formula	space group	method	result
Be3MgSeTe3	R3m	GFN1-xTB (tight binding)	C44 35.63 GPa; VRH Poisson's ratio 0.271; polycrystalline longitudinal sound velocity 5.356 km s⁻¹; shear sound speed (polycrystalline) 3.001 km s⁻¹; Debye characteristic temperature from elastic data 356.0 K
TiRu<sub>4</sub>Al<sub>3</sub>	I4/mmm	MACE-MPA-0 (machine-learned potential)	C44 106.1 GPa; VRH Poisson's ratio 0.253; polycrystalline longitudinal sound velocity 6.669 km s⁻¹; shear sound speed (polycrystalline) 3.834 km s⁻¹; Debye characteristic temperature from elastic data 527.0 K
Ag2Pd3Zn	P4/mmm	SevenNet-0 (machine-learned potential)	C44 51.57 GPa; VRH Poisson's ratio 0.398; polycrystalline longitudinal sound velocity 3.995 km s⁻¹; shear sound speed (polycrystalline) 1.644 km s⁻¹; Debye characteristic temperature from elastic data 219.8 K
HfAgZn2	F-43m	HSE06	C44 53.44 GPa; VRH Poisson's ratio 0.373